Within one-shot HSE06 on r²SCAN+rVV10 orbitals and geometries, a Pca2_1 ZrO<sub>2</sub> (010) slab in vacuum (4 cation layers) (c as the polar axis, unpassivated) (remark: not checked against measurements; the k-mesh can miss a band edge) is found to have an ionisation energy (mean of both faces) of 8.14 eV, an electron affinity (mean of both faces) of 2.87 eV and a theoretical band gap (counting any surface states) of 5.26 eV.

a free-standing (011) slab of monoclinic (P21/c) Hf<sub>0.5</sub>Zr<sub>0.5</sub>O<sub>2</sub> with 8 cation layers (Hf and Zr ordered on alternate planes, bare slab biaxially strained by -3%) was studied in one-shot HSE06 on r²SCAN+rVV10 orbitals and geometries (remark: this method missed its lab check; the k-mesh can miss a band edge), where its ionisation energy (from the bulk band edge, face with the higher vacuum level) equals 8.35 eV and its ionisation energy (from the bulk band edge, face with the lower vacuum level) equals 8.26 eV.

Within r²SCAN+rVV10, a t-HfO<sub>2</sub> (001) slab in vacuum (P42/nmc, 6 cation layers) (orientation given for a 3.6 × 3.6 × 5.2 Å bulk cell, each surface carrying 2 adsorbed NH<sub>3</sub> per 25 Å²) (remark: not checked against measurements; it may have no barrier to the lower form; sensitive to the arrangement of H; only metastable; the k-mesh can miss a band edge) is found to have an ionisation energy (mean of both faces) of 4.33 eV.

a free-standing (101) film of 7 cation layers cut from rutile (P42/mnm) TiO2 (bare) was studied in r²SCAN+rVV10 (remark: the same calculation in HSE06 missed its lab check; the k-mesh can miss a band edge), where its ionisation energy (from the bulk band edge, mean of both faces) equals 6.88 eV.